First-principles data

Sn2ZrSiO6 in R3 by rVV10 -> formation energy -2.38 eV per atom